Relaxed structures from a DFT study of interstitial W at the Frank partial of vacancy type in Si (Fd-3m)

They can include metastable forms and reference structures, such as a clean host or a free molecule. Learned potentials proposed many of the starting structures, and made any amorphous part.

The defect in the dipole's cell (Si616W, charge +1), relaxed in r2SCAN:
617
Lattice="21.269 -20.057 -2.2998 19.0102 20.057 1.6686 0 0 15.3992" pbc="T T T"
Si 34.021 -6.134 -0.558
Si 34.046 -3.75 -0.562
Si 36.255 -2.822 -0.587
Si 36.301 -0.422 -0.606
Si 31.842 -7.132 -0.522
Si 29.486 -3.58 -0.496
Si 22.939 -13.41 -0.35
Si 22.975 -11.063 -0.357
Si 29.684 -10.644 -0.432
Si 25.201 -10.221 -0.385
Si 25.228 -7.877 -0.388
Si 20.747 -7.276 -0.355
Si 27.404 -6.943 -0.424
Si 20.775 -4.959 -0.358
Si 27.383 -4.613 -0.426
Si 22.985 -4.173 -0.374
Si 23.009 -1.872 -0.358
Si 18.659 -1.136 -0.387
Si 25.19 -1.077 -0.4
Si 18.359 -17.29 -0.323
Si 20.641 -16.537 -0.333
Si 20.68 -14.188 -0.329
Si 16.124 -13.317 -0.291
Si 16.17 -10.946 -0.286
Si 18.456 -10.33 -0.321
Si 18.501 -8.004 -0.333
Si 14.017 -6.857 -0.288
Si 14.044 -4.527 -0.327
Si 16.355 -4.158 -0.346
Si 24.999 1.183 -0.254
Si 11.74 -9.671 -0.183
Si 11.722 -7.288 -0.154
Si 7.332 -6.02 -0.072
Si 7.37 -3.612 -0.031
Si 9.647 -2.875 -0.039
Si 0.529 0.387 0.042
Si 2.782 -0.378 0.059
Si 7.293 0.436 0.144
Si 9.534 -0.352 0.254
Si 29.289 1.225 0.442
Si 30.76 -0.532 1.16
Si 13.213 -1.367 1.265
Si 33.063 -0.585 1.276
Si 39.668 -0.387 1.334
Si 37.42 0.38 1.329
Si 30.337 3.274 1.3
Si 30.719 -6.458 1.434
Si 30.729 -4.07 1.431
Si 32.918 -3.009 1.371
Si 15.495 -1.142 1.419
Si 32.732 3.642 1.364
Si 32.851 6.084 1.413
Si 26.356 -10.915 1.537
Si 28.546 -9.939 1.503
Si 28.58 -7.561 1.499
Si 24.114 -7.145 1.546
Si 26.344 -3.866 1.543
Si 19.73 -1.905 1.522
Si 15.457 1.121 1.523
Si 28.502 7.485 1.522
Si 28.484 9.844 1.544
Si 21.799 -17.293 1.592
Si 24.065 -16.5 1.582
Si 17.258 -14.13 1.624
Si 24.091 -14.141 1.573
Si 19.54 -13.43 1.6
Si 26.326 -13.286 1.55
Si 19.587 -11.087 1.6
Si 21.843 -10.323 1.573
Si 15.092 -10.073 1.647
Si 21.886 -7.984 1.569
Si 15.106 -7.728 1.63
Si 17.4 -7.225 1.593
Si 17.441 -4.925 1.577
Si 24.144 -4.804 1.554
Si 19.668 -4.213 1.565
Si 12.967 -3.645 1.596
Si 26.284 -1.525 1.603
Si 21.899 -1.14 1.55
Si 21.835 1.164 1.624
Si 17.567 1.938 1.591
Si 23.915 4.22 1.632
Si 26.224 7 1.614
Si 21.756 8.053 1.649
Si 24.044 11.02 1.62
Si 24.064 13.376 1.635
Si 12.816 -10.612 1.721
Si 23.999 1.938 1.684
Si 17.351 4.215 1.675
Si 12.758 4.388 1.743
Si 26.183 4.674 1.652
Si 19.545 5.003 1.658
Si 19.525 7.312 1.675
Si 14.969 7.774 1.72
Si 15.001 10.133 1.73
Si 21.77 10.374 1.654
Si 17.222 11.026 1.696
Si 17.253 13.379 1.702
Si 19.504 14.184 1.676
Si 19.532 16.535 1.688
Si 21.803 17.298 1.675
Si 8.39 -6.945 1.841
Si 10.645 -6.341 1.797
Si 10.657 -3.928 1.844
Si 12.78 6.761 1.763
Si 10.542 10.531 1.785
Si 3.946 -3.534 1.924
Si 6.22 -2.787 1.911
Si 10.674 3.121 1.942
Si 6.192 3.644 1.946
Si 6.201 6.033 1.921
Si 8.387 7.015 1.889
Si 6.167 -0.381 2.043
Si 3.922 0.407 1.997
Si 3.95 2.796 1.958
Si 28.018 0.065 2.129
Si 10.567 0.661 2.237
Si 12.626 -0.127 3.133
Si 29.782 -1.011 3.23
Si 36.282 -0.418 3.243
Si 34.047 0.376 3.224
Si 34.021 -6.126 3.307
Si 34.041 -3.738 3.305
Si 36.252 -2.819 3.266
Si 33.922 2.805 3.273
Si 36.209 3.557 3.27
Si 29.685 -10.647 3.425
Si 31.855 -7.155 3.355
Si 27.441 -6.877 3.437
Si 29.578 -3.388 3.378
Si 16.523 -1.894 3.353
Si 18.681 -1.141 3.438
Si 14.245 1.571 3.441
Si 29.541 4.12 3.381
Si 29.574 6.509 3.421
Si 31.834 7.056 3.363
Si 18.358 -17.287 3.528
Si 20.641 -16.534 3.518
Si 20.684 -14.184 3.523
Si 22.944 -13.402 3.501
Si 22.984 -11.051 3.495
Si 18.452 -10.338 3.53
Si 25.214 -10.197 3.468
Si 18.488 -8.016 3.517
Si 25.253 -7.842 3.468
Si 20.729 -7.295 3.496
Si 20.745 -4.983 3.493
Si 14.045 -4.532 3.52
Si 27.467 -4.518 3.467
Si 16.357 -4.16 3.5
Si 22.949 -4.212 3.482
Si 22.871 -1.92 3.501
Si 25 -1.107 3.519
Si 18.618 1.16 3.498
Si 20.769 1.932 3.538
Si 25.136 7.838 3.541
Si 25.137 10.175 3.538
Si 27.41 10.738 3.484
Si 16.139 -13.321 3.562
Si 16.169 -10.954 3.565
Si 14.015 -6.864 3.56
Si 27.268 3.733 3.552
Si 13.964 3.848 3.641
Si 20.641 4.241 3.574
Si 16.151 4.8 3.61
Si 22.845 4.973 3.566
Si 16.14 7.126 3.636
Si 22.862 7.278 3.565
Si 18.359 7.987 3.605
Si 18.376 10.321 3.615
Si 20.623 11.106 3.584
Si 20.652 13.445 3.595
Si 16.107 14.111 3.634
Si 22.925 14.165 3.567
Si 16.129 16.476 3.638
Si 18.38 17.291 3.619
Si 11.738 -9.686 3.666
Si 11.72 -7.299 3.694
Si 24.947 1.162 3.654
Si 11.643 7.448 3.703
Si 11.681 9.831 3.708
Si 13.859 10.837 3.665
Si 13.891 13.209 3.67
Si 7.33 -6.016 3.778
Si 7.369 -3.608 3.819
Si 9.647 -2.874 3.811
Si 27.228 1.416 3.848
Si 9.531 6.29 3.814
Si 2.779 -0.375 3.913
Si 0.526 0.388 3.9
Si 7.334 2.867 3.875
Si 9.525 3.866 3.861
Si 7.293 0.438 3.993
Si 9.535 -0.351 4.103
Si 13.229 -1.371 5.111
Si 32.967 -0.48 5.136
Si 30.751 0.291 5.057
Si 32.894 -2.929 5.211
Si 39.653 -0.385 5.189
Si 37.397 0.382 5.183
Si 30.558 2.916 5.217
Si 32.826 3.65 5.236
Si 30.722 -6.429 5.289
Si 30.75 -4.025 5.281
Si 15.516 -1.144 5.264
Si 32.873 6.082 5.271
Si 21.795 -17.291 5.446
Si 24.063 -16.498 5.435
Si 24.092 -14.137 5.425
Si 26.327 -13.28 5.401
Si 26.36 -10.907 5.39
Si 21.841 -10.326 5.425
Si 28.548 -9.928 5.356
Si 21.877 -7.99 5.42
Si 28.59 -7.545 5.355
Si 17.388 -7.236 5.445
Si 24.104 -7.152 5.398
Si 17.427 -4.936 5.428
Si 24.117 -4.819 5.41
Si 19.651 -4.225 5.419
Si 26.304 -3.878 5.399
Si 12.97 -3.647 5.444
Si 19.681 -1.917 5.385
Si 21.834 -1.15 5.428
Si 15.473 1.12 5.359
Si 17.587 1.933 5.42
Si 26.228 6.958 5.446
Si 28.512 7.424 5.364
Si 28.49 9.802 5.387
Si 17.263 -14.132 5.483
Si 19.543 -13.431 5.454
Si 19.585 -11.089 5.451
Si 15.084 -10.086 5.498
Si 15.096 -7.74 5.481
Si 26.123 -1.568 5.502
Si 21.757 1.153 5.487
Si 17.349 4.208 5.519
Si 23.921 4.199 5.486
Si 26.206 4.623 5.465
Si 19.539 4.998 5.502
Si 19.524 7.307 5.519
Si 21.755 8.049 5.493
Si 21.769 10.371 5.5
Si 17.221 11.027 5.546
Si 24.041 11.023 5.465
Si 24.063 13.379 5.482
Si 19.502 14.186 5.526
Si 19.53 16.537 5.54
Si 21.801 17.301 5.525
Si 12.808 -10.628 5.573
Si 10.645 -6.344 5.644
Si 23.903 1.917 5.557
Si 12.759 4.387 5.592
Si 12.78 6.76 5.614
Si 14.968 7.773 5.571
Si 15.001 10.131 5.584
Si 17.253 13.38 5.554
Si 8.392 -6.952 5.682
Si 10.659 -3.929 5.691
Si 8.387 7.013 5.743
Si 10.549 10.517 5.654
Si 3.945 -3.53 5.772
Si 6.219 -2.782 5.758
Si 27.723 0.146 5.843
Si 3.923 0.408 5.848
Si 3.946 2.797 5.809
Si 10.675 3.12 5.791
Si 6.19 3.644 5.798
Si 6.2 6.032 5.774
Si 6.168 -0.377 5.893
Si 10.573 0.66 6.085
Si 29.683 -0.707 6.917
Si 12.636 -0.125 6.975
Si 34.015 -6.096 7.149
Si 34.024 -3.695 7.141
Si 29.577 -3.196 7.145
Si 36.247 -2.811 7.118
Si 36.26 -0.413 7.108
Si 34.016 0.382 7.091
Si 36.23 3.557 7.138
Si 31.856 -7.14 7.2
Si 16.517 -1.897 7.216
Si 33.956 2.806 7.157
Si 29.577 3.993 7.199
Si 29.584 6.426 7.247
Si 31.83 7.036 7.214
Si 22.988 -11.044 7.346
Si 29.687 -10.643 7.273
Si 25.22 -10.181 7.318
Si 25.264 -7.82 7.316
Si 20.721 -7.302 7.348
Si 27.455 -6.831 7.282
Si 20.731 -4.992 7.347
Si 27.496 -4.451 7.301
Si 22.931 -4.22 7.341
Si 18.673 -1.143 7.316
Si 14.259 1.57 7.28
Si 27.411 10.725 7.318
Si 18.359 -17.286 7.398
Si 20.642 -16.532 7.379
Si 20.686 -14.181 7.377
Si 22.946 -13.397 7.354
Si 16.131 -13.327 7.416
Si 16.163 -10.96 7.418
Si 18.446 -10.344 7.381
Si 18.48 -8.022 7.369
Si 14.012 -6.867 7.411
Si 14.042 -4.534 7.371
Si 16.352 -4.163 7.354
Si 22.803 -1.933 7.383
Si 24.912 -1.115 7.428
Si 18.583 1.157 7.356
Si 20.723 1.932 7.404
Si 27.269 3.734 7.383
Si 20.63 4.241 7.42
Si 22.835 4.972 7.406
Si 22.857 7.276 7.41
Si 25.133 7.83 7.365
Si 25.136 10.169 7.372
Si 20.622 11.105 7.43
Si 20.652 13.445 7.443
Si 22.923 14.169 7.413
Si 11.735 -9.689 7.513
Si 11.717 -7.301 7.543
Si 24.851 1.156 7.528
Si 13.966 3.844 7.488
Si 16.152 4.795 7.457
Si 16.142 7.121 7.483
Si 18.359 7.985 7.45
Si 18.376 10.319 7.462
Si 13.861 10.837 7.521
Si 13.894 13.211 7.526
Si 16.108 14.114 7.487
Si 16.126 16.481 7.49
Si 18.378 17.293 7.471
Si 7.329 -6.01 7.616
Si 11.647 7.439 7.558
Si 11.689 9.818 7.568
Si 7.37 -3.605 7.662
Si 9.649 -2.873 7.658
Si 0.528 0.389 7.746
Si 27.123 1.437 7.665
Si 7.335 2.866 7.725
Si 9.526 3.863 7.711
Si 9.533 6.286 7.665
Si 2.781 -0.376 7.762
Si 7.296 0.437 7.842
Si 9.538 -0.351 7.95
Si 13.222 -1.366 8.961
Si 32.846 -0.468 8.979
Si 39.663 -0.386 9.035
Si 30.578 0.343 8.968
Si 37.414 0.384 9.023
Si 30.7 -6.382 9.103
Si 30.709 -3.954 9.074
Si 32.868 -2.912 9.059
Si 15.505 -1.142 9.119
Si 30.525 2.933 9.133
Si 32.809 3.643 9.101
Si 32.863 6.075 9.131
Si 26.329 -13.277 9.249
Si 26.361 -10.902 9.237
Si 28.548 -9.92 9.198
Si 28.588 -7.533 9.194
Si 24.107 -7.142 9.245
Si 26.32 -3.856 9.243
Si 15.46 1.121 9.216
Si 28.51 7.411 9.179
Si 28.488 9.795 9.216
Si 21.805 -17.291 9.297
Si 24.069 -16.497 9.285
Si 17.251 -14.137 9.338
Si 24.095 -14.136 9.275
Si 19.535 -13.434 9.307
Si 19.583 -11.091 9.302
Si 21.84 -10.324 9.274
Si 15.082 -10.082 9.349
Si 21.88 -7.987 9.268
Si 15.097 -7.737 9.332
Si 17.389 -7.234 9.297
Si 17.428 -4.934 9.282
Si 24.128 -4.806 9.257
Si 19.65 -4.222 9.277
Si 12.969 -3.642 9.293
Si 19.689 -1.915 9.265
Si 21.844 -1.146 9.332
Si 21.721 1.156 9.347
Si 17.571 1.936 9.281
Si 23.906 4.207 9.327
Si 26.183 4.66 9.276
Si 26.217 6.983 9.275
Si 21.751 8.053 9.337
Si 21.768 10.374 9.345
Si 24.039 11.029 9.299
Si 24.063 13.383 9.323
Si 12.807 -10.621 9.424
Si 26.126 -1.542 9.368
Si 23.857 1.926 9.435
Si 17.347 4.211 9.371
Si 12.762 4.378 9.442
Si 19.537 5.002 9.351
Si 19.521 7.311 9.367
Si 14.973 7.767 9.42
Si 15.006 10.125 9.432
Si 17.225 11.024 9.396
Si 17.256 13.378 9.403
Si 19.505 14.185 9.376
Si 19.531 16.536 9.39
Si 21.802 17.3 9.376
Si 8.389 -6.936 9.52
Si 10.645 -6.338 9.491
Si 10.659 -3.925 9.54
Si 12.786 6.75 9.465
Si 10.55 10.526 9.501
Si 3.948 -3.536 9.622
Si 6.221 -2.788 9.608
Si 10.676 3.116 9.64
Si 6.192 3.645 9.647
Si 6.202 6.034 9.623
Si 8.389 7.015 9.592
Si 6.17 -0.381 9.741
Si 27.643 0.267 9.693
Si 3.926 0.407 9.696
Si 3.948 2.797 9.658
Si 10.569 0.658 9.935
Si 12.629 -0.126 10.83
Si 29.502 -0.792 10.876
Si 36.269 -0.417 10.93
Si 34.023 0.378 10.882
Si 31.843 -7.128 11.015
Si 34.015 -6.11 10.984
Si 34.023 -3.717 10.965
Si 29.534 -3.242 10.981
Si 36.245 -2.817 10.961
Si 33.902 2.8 11.041
Si 36.197 3.551 11.003
Si 29.687 -10.646 11.112
Si 27.442 -6.85 11.126
Si 16.508 -1.892 11.07
Si 14.252 1.569 11.14
Si 29.516 4.076 11.06
Si 29.561 6.476 11.087
Si 31.817 7.044 11.066
Si 27.405 10.75 11.142
Si 18.363 -17.287 11.24
Si 20.645 -16.533 11.224
Si 20.685 -14.182 11.225
Si 22.945 -13.398 11.202
Si 22.987 -11.046 11.195
Si 18.441 -10.346 11.229
Si 25.216 -10.187 11.166
Si 18.485 -8.021 11.218
Si 25.259 -7.829 11.162
Si 20.728 -7.294 11.198
Si 20.748 -4.981 11.197
Si 14.044 -4.525 11.221
Si 27.472 -4.482 11.155
Si 16.354 -4.158 11.206
Si 22.952 -4.201 11.195
Si 18.66 -1.137 11.175
Si 18.572 1.162 11.216
Si 27.216 3.802 11.186
Si 25.12 7.866 11.192
Si 25.13 10.196 11.211
Si 16.098 -13.345 11.265
Si 16.153 -10.968 11.266
Si 14.016 -6.855 11.26
Si 22.909 -1.908 11.26
Si 20.709 1.942 11.265
Si 13.967 3.844 11.342
Si 20.63 4.25 11.271
Si 16.153 4.795 11.31
Si 22.835 4.985 11.253
Si 16.144 7.121 11.335
Si 22.852 7.289 11.256
Si 18.363 7.985 11.303
Si 18.38 10.318 11.313
Si 20.626 11.104 11.281
Si 20.655 13.444 11.293
Si 16.11 14.113 11.333
Si 22.928 14.162 11.264
Si 16.126 16.479 11.335
Si 18.379 17.292 11.32
Si 11.739 -9.667 11.36
Si 11.722 -7.285 11.392
Si 25.055 -1.109 11.377
Si 24.847 1.162 11.375
Si 11.649 7.437 11.403
Si 11.691 9.817 11.409
Si 13.862 10.839 11.361
Si 13.894 13.215 11.36
Si 7.332 -6.019 11.471
Si 7.371 -3.612 11.515
Si 9.648 -2.874 11.509
Si 9.535 6.284 11.512
Si 2.785 -0.378 11.61
Si 0.534 0.389 11.594
Si 27.093 1.525 11.576
Si 7.336 2.864 11.573
Si 9.527 3.862 11.559
Si 7.294 0.435 11.692
Si 9.536 -0.353 11.801
Si 30.9 0.042 12.726
Si 13.212 -1.366 12.815
Si 33.102 -0.59 12.836
Si 30.706 -6.42 12.944
Si 30.696 -4.004 12.907
Si 32.896 -3.009 12.917
Si 39.66 -0.387 12.877
Si 37.407 0.382 12.864
Si 28.549 -9.936 13.042
Si 28.58 -7.557 13.036
Si 15.495 -1.142 12.972
Si 30.216 2.971 13.045
Si 32.633 3.58 12.959
Si 32.819 6.04 12.978
Si 28.485 7.514 12.993
Si 28.479 9.864 13.049
Si 21.805 -17.293 13.143
Si 24.069 -16.5 13.132
Si 24.093 -14.14 13.122
Si 26.328 -13.284 13.096
Si 19.588 -11.084 13.148
Si 26.358 -10.912 13.083
Si 21.846 -10.312 13.122
Si 21.898 -7.969 13.115
Si 17.402 -7.22 13.145
Si 24.129 -7.112 13.092
Si 17.439 -4.923 13.13
Si 24.183 -4.76 13.098
Si 19.663 -4.213 13.124
Si 26.366 -3.724 13.079
Si 12.967 -3.644 13.146
Si 19.702 -1.908 13.107
Si 15.46 1.121 13.075
Si 17.571 1.938 13.145
Si 26.172 4.759 13.088
Si 26.199 7.065 13.113
Si 17.251 -14.133 13.177
Si 19.536 -13.429 13.151
Si 15.101 -10.055 13.195
Si 15.111 -7.715 13.18
Si 26.626 -1.342 13.151
Si 21.858 -1.136 13.162
Si 21.72 1.167 13.202
Si 17.349 4.214 13.225
Si 23.913 4.229 13.176
Si 19.542 5.003 13.207
Si 19.525 7.312 13.223
Si 21.757 8.055 13.193
Si 21.771 10.375 13.199
Si 17.226 11.024 13.245
Si 24.045 11.019 13.162
Si 24.065 13.375 13.18
Si 19.507 14.183 13.225
Si 19.533 16.534 13.238
Si 21.805 17.298 13.225
Si 12.83 -10.581 13.27
Si 10.645 -6.339 13.344
W 28.718 0.514 13.303
Si 23.854 1.945 13.272
Si 12.761 4.383 13.293
Si 12.784 6.754 13.315
Si 14.972 7.771 13.269
Si 15.005 10.129 13.278
Si 10.544 10.532 13.332
Si 17.257 13.378 13.251
Si 8.39 -6.946 13.383
Si 10.657 -3.927 13.392
Si 8.389 7.014 13.436
Si 3.948 -3.537 13.473
Si 6.222 -2.79 13.459
Si 3.927 0.406 13.546
Si 3.952 2.796 13.507
Si 10.674 3.119 13.491
Si 6.194 3.644 13.495
Si 6.203 6.032 13.47
Si 6.17 -0.383 13.592
Si 10.565 0.66 13.786
Si 27.159 1.806 14.643
Si 29.525 -1.278 14.715
Si 12.623 -0.124 14.683
Si 34.068 0.376 14.784
Si 33.899 2.803 14.835
Si 36.196 3.553 14.83
Si 29.498 4.402 14.846
Si 16.507 -1.893 14.916
Si 29.552 6.706 14.921
Si 31.839 7.098 14.906
Si 14.245 1.571 14.993
Si 27.41 10.737 15.018
Si 18.588 1.163 15.076
Si 20.731 1.941 15.131
Si 27.23 4.046 15.054
Si 20.639 4.249 15.126
Si 22.844 4.989 15.107
Si 22.858 7.291 15.116
Si 25.133 7.843 15.084
Si 25.136 10.179 15.084
Si 20.627 11.104 15.133
Si 20.655 13.444 15.144
Si 22.928 14.161 15.116
Si 13.966 3.847 15.193
Si 16.152 4.799 15.162
Si 16.142 7.125 15.186
Si 11.645 7.447 15.25
Si 18.362 7.987 15.155
Si 18.379 10.32 15.164
Si 13.86 10.838 15.208
Si 13.891 13.212 15.204
Si 16.108 14.112 15.18
Si 16.127 16.477 15.181
Si 18.38 17.291 15.166
Si 11.682 9.83 15.251
Si 7.335 2.865 15.424
Si 9.525 3.865 15.409
Si 9.532 6.289 15.361
